The (0 1 0) face of Hf2V2CN3 (C2/m) (slab thickness = 7.7 Å) was studied in LDA, where its E_vac − EF equals 3.55 eV. The In_{Mg} defect in eta-MgZn2 (P6_3/mmc) (1 of 12 replaced) was studied in GGA-PBEsol, where its cell parameter a equals 5.149 Å, its unit cell dimension c equals 8.363 Å, its mean dopant–neighbour distance over the 16 closest atoms equals 3.073 Å and its lattice volume change on a per-atom basis equals 0.808 %. The (0 1 0) face of ordered Sc0.5In0.5N (C2/m) (slab thickness = 6.5 Å) was studied in r²SCAN, where its surface formation energy equals 2.20 J m⁻². ordered Cd0.75Zn0.25Se0.5Te0.5 (Cmm2) was studied in PBE+D4, where its V/N equals 30.2 Å³ per atom. Within HSE06@PBE, the Sn_{Al} defect in AlPO4 (I-4) (1 of 5 replaced) is found to have a calculated E_gap (HOMO-LUMO) of 1.396 eV, a total magnetic moment per cell of 1 μ_B and a maximum site-projected spin moment of 0.267 μ_B. Within GGA-PBEsol, the S_{N} defect in ordered Ga0.25Al0.75N (P-43m) (1 of 16 replaced) is found to have a cell parameter a of 4.465 Å, a mean dopant–neighbour distance over the 4 closest atoms of 2.253 Å and a lattice volume change on a per-atom basis of 3.875 %. ScGaAl2O6 (R3) was studied in r2SCAN+rVV10, where its electron band mass equals 0.51 m₀. Within GGA-PBEsol, CuZr2 (C2/m) is found to have a shortest interatomic distance of 2.496 Å. Experimentally, SiO2 (amorphous) has an ionisation energy of 9.4 eV. Within PW91, the (001) surface of stishovite (SiO2) (P42/mnm) (4.0 Å film) is found to have a VBM depth below vacuum of 6.98 eV. Within GGA-PBE, a neutral W vacancy in a sheet of WTe2 (36-atom cell) is found to have a calculated largest spacing between adjacent energy levels near the Fermi level of 0.469 eV and a calculated E_gap (HOMO-LUMO) of 0.000 eV. Within GGA-PBEsol, the N_{Ge} defect in ordered Si0.5Ge0.5 (C2/m) (-1% (11-20) biaxial strain ({110} of the parent cubic lattice), 25% N-doped) (remark: doubtful) is found to have a mean dopant–neighbour distance over the 4 closest atoms of 2.140 Å and a lattice volume change on a per-atom basis of -3.165 %. Within r²SCAN, ZnSnN2 (Pca2_1) (remark: doubtful: so small a gap may close between the k-points) is found to have a calculated bandgap of 0.03 eV. Within LAK, the v_{As}^0 defect (site 1 of 4) in ordered AlP0.2As0.8 (R3m) (supercell of 40 atoms) (remark: doubtful) is found to have a total magnetic moment per cell of 1 μ_B. Within GGA-PBE, the (0 1 0) face of ordered Mg0.75Zn0.25O (C2/m) (slab thickness = 4.5 Å) is found to have a calculated bandgap of 0.62 eV. Within r²SCAN, the (010) surface of PtPd3Ni2Si3 (Amm2) (21.1 Å film) (remark: doubtful: it includes the strain energy of another functional's geometry) is found to have a surface formation energy of 1.99 J m⁻². K2AlF5 (P4/mmm) was studied in HSE06@PBE, where its calculated largest spacing between adjacent energy levels near the Fermi level equals 8.722 eV and its calculated E_gap (HOMO-LUMO) equals 8.722 eV. Within GGA-PBEsol, Y2CSe (R-3m) is found to have a V/N of 19.4 Å³ per atom. Within GGA-PBEsol, W substituting for Nb in TaNbO5 (P2/m) (1 in 4) (remark: doubtful) is found to have a ΔE_sub of 2.31 eV. Within PBE+D3(BJ), the v_{S}^0 defect (site 3 of 4) in ordered W0.5Mo0.5S2 (P-3m1) (48-atom supercell, referenced to the pure elements) is found to have a formation enthalpy of 3.34 eV. Sr2Sb2BiP (Imma) was studied in LDA, where its calculated bandgap equals 0.00 eV. Within r²SCAN, the (1 0 0) face of N-melilite (Y2Si3N4O3) (slab thickness = 11.4 Å) is found to have a calculated minimum direct band gap of 2.053 eV. As measured, the (10-10) surface of ZnO (P63mc) has an electron affinity of 4.6 eV (single crystal, (10-10) face, sputtered and annealed, extrapolated to time zero after annealing, ARUPS). The (10-10) surface of wurtzite ZnO (P63mc) (5.6 Å film) was studied in HSE06@PBE, where its electron affinity χ equals 4.36 eV. The Se_{As} defect in cubic GaAs (1 of 16 replaced) was studied in GGA-PBEsol (remark: doubtful), where its ΔE_sub equals 0.33 eV. The Mo_{S}^0 defect in a sheet of MoS2 (supercell of 36 atoms) was studied in AM05 (remark: doubtful), where its electron affinity χ equals 4.35 eV.